Crystal; Space group; Method; Calculated least direct gap [eV]
monoclinic Ag₂CdGeS₃Te; Cm; r2SCAN+rVV10; 0.62